Calculations on CaGaIrTi [F-43m, #216] with r²SCAN yield a VRH Poisson's ratio of 0.333, a longitudinal wave speed c_L in a polycrystal of 4.777 km s⁻¹, a polycrystalline transverse sound velocity of 2.388 km s⁻¹ and a Debye temperature Θ_D from the average sound velocity of 312.8 K.
With HSE06, we obtain for a neutral Sb vacancy (VSb) in Ge2SbSr5 [Fmmm, #69] (cell size N_atoms = 32) a density of states within about 0.4 eV of the Fermi energy of 0.267 states/eV per atom.
Calculations on the (101) surface of Fe3PdPt2 [P4/mmm, #123] (10.4 Å thick layer) with MS-PBEl yield an E_vac − E_F of 4.41 eV.
With HSE06+D3, we obtain for Cl2GeY2 [R-3m, #166] a calculated smallest direct gap of 1.105 eV.
Calculations on Co3La2Pt6Rh [C2/m, #12] with r²SCAN (remark: not the ground state) yield a volume per atom of 17.7 Å³ per atom.
Calculations on Zn at the Al position (ZnAl) (site 2 of 2) in ordered Ga0.25Al0.75N [P-4m2, #115] (substitution level 1/24) with PBEsol yield a net spin magnetization integrated over the cell of 0.999 μ_B and a largest local spin magnetic moment μ_spin of 0.125 μ_B.
With PBEsol, we obtain for NiP2Si [P3m1, #156] a volume per atom of 16.4 Å³ per atom.
With PBEsol, we obtain for WMoCrC3 [P3m1] a softest optical mode frequency at q = 0 (negative if unstable) of 174.9 1/cm.
Calculations on the (010) surface of Sr3PdCu [P21/m] (8.3 Å film) with HSE06 (remark: doubtful: it includes the strain energy of another functional's geometry) yield a surface formation energy of 0.60 J m⁻².
Calculations on a sheet of ordered WSe0.5Te1.5 [Cm, #8] (4 layers thick) with optB88-vdW (remark: doubtful) yield an E_vac − E_VBM of 4.16 eV.
Calculations on the (11-20) surface of InNTi2 [R-3m, #166] (7.7 Å thick layer) with r²SCAN+SOC yield an E_vac − E_F of 3.68 eV.
With PBEsol, we obtain for the (100) surface of Ag2AsSbSr [P4/nmm, #129] (11.5 Å thick layer) an E_vac − E_F of 4.19 eV.
With r²SCAN+D3(BJ), we obtain for Te at the I position (TeI) (site 2 of 5) in CdI2 [P-3m1, #164] (substitution level 1/30) a lattice parameter a of 4.270 Å, a c lattice constant of 34.40 Å, a ⟨d⟩ from the doped site to its 3 NNs of 2.883 Å and a ΔV/V (per-atom volumes) of 0.039 %.
Calculations on ordered ScTe0.5S0.5 [R3m, #160] with PET-OMAD-S (machine-learned potential) yield a softest optical mode frequency at q = 0 (negative if unstable) of 147.1 1/cm.
Calculations on the (101) surface of Hf5MoRu4 [P4/mmm, #123] (9.5 Å thick layer) with PBEsol yield a density of states within about 0.2 eV of the Fermi energy of 0.625 states/eV per atom.
With LDA, we obtain for CaAuAs [P63mc] a calculated energy separation between the highest filled and lowest empty states of 0.000 eV.
With r²SCAN, we obtain for the (001) surface of C2HfN3Ti4 [C2/m, #12] (14.5 Å thick layer) an average nearest-neighbor distance of 2.057 Å, a geometric slab thickness excluding atomic radii of 13.69 Å and a shortest interatomic distance of 1.881 Å.
Calculations on the (010) surface of HLiNd2O3 [Immm, #71] (3.6 Å thick layer) with HSE06 yield a magnetic moment per atom of 0.86 μB per atom.
With HSE06, we obtain for Pt at the Pd position (Pt_Pd) (next to 10 Pd and 2 V) in Pd8V [I4/mmm, #139] (substitution level 1/24) a substitution energy E_sub of -0.21 eV.
With r²SCAN+SOC, we obtain for AlIrRuTi [F-43m, #216] a ΔE_f of -1.08 eV per atom.
With BEEF-vdW, we obtain for Ag at the Pb position (AgPb) in Ca5Pb3 [P63/mcm, #193] (substitution level 1/12) a density of states within about 0.4 eV of the Fermi energy of 0.580 states/eV per atom.
Calculations on Br at the S position (BrS) in Cs2I5STa [I4mm, #107] (substitution level 1/4) with rev-vdW-DF2 (remark: doubtful: the moment doesn't fit the electron count, so bands are partly filled on this k-mesh) yield a net spin magnetization integrated over the cell of 0.838 μ_B and a largest local spin magnetic moment μ_spin of 0.536 μ_B.
With MACE-MPA-0 (machine-learned potential), we obtain for the (100) surface of Co2RuTa [I4/mmm, #139] (7.4 Å thick layer) a surface formation energy of 2.51 J m⁻².
Calculations on In at the Sb position (InSb) in C2CuSbSc4 [P-6m2, #187] (substitution level 1/4) with LDA yield a density of states within about 0.4 eV of the Fermi energy of 0.500 states/eV per atom.
Calculations on a neutral As vacancy (VAs) (site 2 of 2) in As6Ca3HfSc2 [C2/m, #12] (36-atom simulation cell, with respect to the elemental phases) with r²SCAN yield a formation energy of 1.13 eV.
Calculations on P at the S position (PS) in K2MoO3S [P-1, #2] (substitution level 1/4) with PBEsol (remark: doubtful: it relaxed to a cell whose proportions differ from the given one's by over 8%) yield a net spin magnetization integrated over the cell of 1 μ_B and a largest local spin magnetic moment μ_spin of 0.351 μ_B.
Calculations on neutral B on the Rh site (BRh) (site 3 of 4) in B3Cu2Rh4 [Amm2, #38] (cell size N_atoms = 36) with r²SCAN yield a mean outward relaxation of the nearest neighbours around the defect of -0.128 Å and a largest displacement of a host atom of 0.603 Å.
Calculations on ordered Cd0.8Zn0.2S0.8Te0.2 [C2, #5] with r²SCAN yield a lattice parameter a of 5.920 Å, a cell parameter along the b axis of 29.54 Å, a c lattice constant of 4.186 Å, a volumetric mass density of 4.945 g/cm³, an average nearest-neighbor distance of 2.529 Å and a mean S–neighbor distance (4 nearest neighbors) of 2.514 Å.
Calculations on C at the N position (CN) (site 4 of 7) in Hf4N7TiZr2 [R3m, #160] (14.3% C-doped) with TPSS yield a density of states within about 0.4 eV of the Fermi energy of 0.309 states/eV per atom.
Calculations on Co at the Cu position (CoCu) in AuCu [P-3m1, #164] (substitution level 1/18) with r²SCAN+rVV10 yield a substitution energy E_sub of 0.54 eV.
Calculations on a neutral B interstitial in PdCuSn4 [Fmmm] (24-atom cell) with r²SCAN+D3(BJ)-ATM yield a density of states within about 0.4 eV of the Fermi energy of 0.385 states/eV per atom.
Calculations on neutral Co on the Ni site (CoNi) (site 1 of 4) in Al7Co3Ni4 [Pm, #6] (28-atom simulation cell, with respect to the elemental phases) with LDA (remark: doubtful: it includes the strain energy of another functional's geometry) yield a formation energy of 0.15 eV.